Crystal & Symmetry & System & Theory & Lowest optical phonon at the zone centre (negative if imaginary) [cm⁻¹] \\
\hline
Bi$_{2}$Pd & I4/mmm & - & r2SCAN+rVV10 & 38.09 \\
HfSSe & - & sheet & SevenNet-0 (machine-learned potential) & 103.9 \\